{"compound": "tetragonal Au₂LaSi₂", "space_group": "I4/mmm", "system": "-1.5% biaxial (001) strain at constant perpendicular cell length", "method": "MS2", "theoretical band gap Eg [eV]": 0.00}
{"compound": "hexagonal Ge₃Si", "space_group": "P6₃mc", "method": "GFN1-xTB (tight binding)", "remark": "doubtful: the gap is so narrow that the bands may be crossed or inverted", "theoretical band gap Eg [eV]": 0.02}
{"compound": "MoWCrN3", "space_group": "P3m1", "method": "GGA-PBEsol", "theoretical band gap Eg [eV]": 0.00}
{"compound": "hexagonal RuZrC", "space_group": "P6̄2m", "system": "(112̄0)-plane biaxial strain: +2.4%", "method": "r²SCAN", "theoretical band gap Eg [eV]": 0.00}
{"compound": "magnesite (MgCO₃)", "space_group": "R3̄c", "system": "(0001)-plane biaxial strain: +1%", "method": "revPBE", "theoretical band gap Eg [eV]": 5.10}
{"compound": "orthorhombic SnGe₂N₄", "space_group": "Imma", "system": "+1.5% biaxial (001) strain at constant perpendicular cell length", "method": "GGA-PBE", "theoretical band gap Eg [eV]": 0.18}
{"compound": "monoclinic In₂GeSiO₇", "space_group": "Cm", "system": "-1% uniaxial strain parallel to [010]", "method": "DFT-LDA", "theoretical band gap Eg [eV]": 2.34}
{"compound": "cubic Mo₃TaC₄", "space_group": "Pm3̄m", "system": "same cell size and shape as TaV₃C₄", "method": "GGA-PBEsol", "theoretical band gap Eg [eV]": 0.00}
{"compound": "cubic PbTiBa₂O₆", "space_group": "Fm3̄m", "method": "r²SCAN", "theoretical band gap Eg [eV]": 2.03}
{"compound": "hexagonal Cu₂PBr", "space_group": "P6̄m2", "system": "P = 6 GPa", "method": "optB88-vdW", "theoretical band gap Eg [eV]": 0.00}
{"compound": "trigonal TlAuS₂", "space_group": "P3m1", "method": "r²SCAN", "theoretical band gap Eg [eV]": 0.00}
{"compound": "trigonal AlGa₂P₃", "space_group": "P3m1", "method": "GGA-PBE", "theoretical band gap Eg [eV]": 1.65}